* ordered MoS₀.₅SeTe₀.₅ (P3m1), P3m1 ordered phase, 4% dissimilar pairs: rev-vdW-DF2 E_form -0.6 eV per atom